DFT results

Crystal	Space group	System	Method	Calculated band gap [eV]
hexagonal Au2In	P63/mmc, no. 194	-	revTPSS	0.00
monoclinic Cu2InAlSe4	C2, no. 5	-	HSE06	1.51
RbLi3S2	C2/m	+2.25% biaxial strain in the (100) plane, other dimensions held	HSE06	4.01
trigonal MgAl2GeO6	P-3m1, no. 164	biaxial ε_∥ = -0.8%, (0001) plane	LDA	0.26